Simulation summary

1. AgBr₃I₂Tl₄ (C2/m), with the lattice vectors of Tl₄InBr₃I₂: DFT-PBEsol computed band-gap energy 1.99 eV